First-principles data

B2Hf2O7 (#12) / PBE / net magnetization: 0.00 Bohr magnetons per atom
Pb2CoTeO6 (P21/c) / r²SCAN+U / computed smallest valence-to-conduction band separation at the same k-point: 2.61 eV
barium copper arsenide BaCu2As2 (#139) / LDA / volume per atom: 19.1 Å³/atom
chalcopyrite lithium gallium telluride (#122) / DD-RSH-CAM with spin-orbit coupling / offset of the lowest direct gap above the band gap calculated with DD-RSH-CAM: 0.11 eV
AsKS5Si3 (#1) / HSE06 / computed band gap: 2.56 eV
F2FeO6S2 (#5) / r²SCAN+U / largest atomic magnetic moment: 3.51 μB / spontaneous magnetization: 0.00 T / energy gain of the FM state over the most stable alternative spin configuration: -2 meV per magnetic atom
CsMnFeS3 (C2221) / PBE / mass density: 3.49 g/cm^3 / E_hull (compound itself excluded from the hull): -25 meV atom⁻¹ / cohesive energy Ec: 3.97 eV/atom
O8PdSb2Tl (#2) / r2SCAN / volume per atom: 12.2 Å³/atom
Ca4La2SiTe5 (#164) / r²SCAN+rVV10 / net magnetization: 0.00 Bohr magnetons per atom
radium lead oxide Ra2PbO4 (#12) / r2SCAN / net magnetization: 0.00 Bohr magnetons per atom
Li3MnO4 (Pmn21), bands: r2scan / r2SCAN / frontier d-electron bandwidth W: 0.35 eV / maximum hopping amplitude t_max of the frontier d bands: 0.037 eV / variation in orbital energy among the frontier d orbitals: 0.01 eV
sodium chromium oxide Na3CrO4 (#121), double counting: following, kelvin: 1200 / PBEsol+DMFT at 1200 K, paramagnetic / gap in the paramagnetic DMFT spectral function: 0.0 eV / m*/m_DFT from DMFT: 1.7 / γ per formula unit (DMFT): 57.4 mJ/(mol K²) / maximum persistent local magnetic moment along one axis in the paramagnetic state (DMFT): 1.0 μB / largest instantaneous local magnetic moment along one axis from DMFT: 1.78 μB
rubidium yttrium magnesium fluoride RbYMgF6 (#216) / r2SCAN / volume per atom: 16.2 Å³/atom
NaMgH3 (Pnma) / r2SCAN / electronic dielectric permittivity εel (r2SCAN meta-GGA): 3.34
monoclinic gallium(III) selenide / r²SCAN+D3 / net magnetization: 0.00 Bohr magnetons per atom
thallium copper sulfide TlCu3S2 (#12) / r²SCAN+rVV10 / mass density: 7.25 g/cm^3 / E_hull (compound itself excluded from the hull): 8 meV atom⁻¹ / cohesive energy Ec: 3.77 eV/atom
intermetallic Li2CaAg (#225) / r2SCAN / net magnetization: 0.00 Bohr magnetons per atom
potassium vanadium trifluoride (#194), transition: Néel / r²SCAN+U fit to orders / Weiss constant from a fit to ordered spin states: -506 K / width of the magnon spectrum from mapping the energies of magnetic orders onto a spin model: 64 meV / spin-wave velocity vsw from exchange constants fitted to different magnetic orders: 24.1 km/s [experimental value: KVF3 (cubic perovskite, Pm-3m): Curie-Weiss temperature -220 K (magnetic susceptibility)]
scandium uranium oxide ScUO4 (#141) / r2SCAN / volume per atom: 11.7 Å³/atom
Cs2CaSn4 (Cmcm), no spin / r2SCAN / E_f: -0.39 eV/atom
TbAuAs2 (Cmce) / r2SCAN / mass density: 10.23 g/cm^3 / E_hull (compound itself excluded from the hull): 86 meV atom⁻¹ / N(EF): 0.15 per eV per atom
scandium magnesium gallium silicide Sc2MgGaSi (#26) / r2SCAN / mass density: 3.66 g/cm^3 / E_hull (compound itself excluded from the hull): -3 meV atom⁻¹ / cohesive energy Ec: 4.10 eV/atom / N(EF): 0.50 per eV per atom
BaWO4 (Cmc21) / G0W0 with spin-orbit coupling / computed band gap: 3.74 eV
strontium copper scandium selenide SrCuScSe3 (#63) / vdW-DF3-opt2 / E_f: -1.52 eV/atom